At the r2SCAN level, Zr₂As in I4/mmm (+1% uniaxial strain along [001]) shows a density of states N(E) averaged over approximately E_F ± 0.2 eV of 0.562 states/eV per atom, an energy difference ΔE with respect to the unstrained lattice of 1.236 meV/atom and a σ (uniaxial, tension positive) of 1.946 GPa.

According to r2SCAN+SOC, Zn2ScPd2 in C2/m (on the lattice of Mg2ScPd2) has a density of states N(E) averaged over approximately E_F ± 0.2 eV of 0.486 states/eV per atom.

According to r2SCAN, LaScIn4 in P6/mmm (remark: doubtful) has a density of states N(E) averaged over approximately E_F ± 0.2 eV of 0.420 states/eV per atom and a Drude ħω_p (c-axis component) of 2.772 eV.

At the HSE12s level, AuAl in P-6m2 shows a density of states N(E) averaged over approximately E_F ± 0.2 eV of 0.246 states/eV per atom and an average v_F of 13.29 10⁵ m/s.

According to SCAN, NbRuAl in P6̄m2 has a density of states N(E) averaged over approximately E_F ± 0.2 eV of 0.751 states/eV per atom and an average v_F of 4.466 10⁵ m/s.

At the HSE06 level, V₂CuRuNi₂Ga₂ in C222 shows a density of states N(E) averaged over approximately E_F ± 0.2 eV of 0.444 states/eV per atom.

According to r2SCAN, D022 NbGa₃ (+1.6% uniaxial strain along [001]) has a density of states N(E) averaged over approximately E_F ± 0.2 eV of 0.143 states/eV per atom, an in-plane Drude plasma frequency of 2.088 eV, an orientation-averaged ρλ product of 49.49 10⁻¹⁶ Ω m², a basal-plane resistivity scaling figure of merit (ρ_0λ) of 57.40 10⁻¹⁶ Ω m², a ρλ figure of merit for c-axis transport of 38.79 10⁻¹⁶ Ω m² and an energy difference ΔE with respect to the unstrained lattice of 3.133 meV/atom.

At the rev-vdW-DF2 level, MoPdNi2Ge2 in P4mm shows a density of states N(E) averaged over approximately E_F ± 0.2 eV of 0.841 states/eV per atom.

According to LDA, V₂Pt in Fmmm has a density of states N(E) averaged over approximately E_F ± 0.2 eV of 1.196 states/eV per atom and an average v_F of 2.812 10⁵ m/s.

At the HSE06 level, HfPd₂Si in P6₃/mmc shows a density of states N(E) averaged over approximately E_F ± 0.2 eV of 0.492 states/eV per atom.

At the PBEsol+SOC level, Ni3Sn in Pm-3m (on the lattice of Ni3Ga) shows a density of states N(E) averaged over approximately E_F ± 0.2 eV of 0.578 states/eV per atom and a maximum site-projected spin moment of 0.000 Bohr magnetons.

According to GFN1-xTB (tight binding), NbWSe₄ in P2/m has a density of states N(E) averaged over approximately E_F ± 0.2 eV of 0.818 states/eV per atom, an isotropic shear modulus μ (Hill approximation) of 29.34 GPa, a Hill Young's modulus E_H of 73.00 GPa and a polycrystalline Poisson's ratio ν (Hill average) of 0.244.

According to SG4, orthorhombic VIr (-1.5% uniaxial strain along [100], other dimensions held) (remark: doubtful: the average over energy may be far from the value at the Fermi level itself, and can even change the other way) has a density of states N(E) averaged over approximately E_F ± 0.2 eV of 0.655 states/eV per atom.

At the r2SCAN level, TaWNb₂C₄ in Pmm2 (on the lattice of TaWMo2C4) shows a density of states N(E) averaged over approximately E_F ± 0.2 eV of 0.562 states/eV per atom.

According to LDA, HfZrMoRh in F-43m has a density of states N(E) averaged over approximately E_F ± 0.2 eV of 0.782 states/eV per atom and an average v_F of 3.999 10⁵ m/s.

At the LDA level, IrPtGe in P6̄2m shows a density of states N(E) averaged over approximately E_F ± 0.2 eV of 0.817 states/eV per atom.